La2Co2NiPtAs4 (C222) by hybrid DFT (HSE06) (remark: doubtful: the cell and its end members may not have kept one structure) → mixing energy relative to LaCoNiAs2 and LaCoPtAs2 in the I-4m2 structure -6.058 meV/atom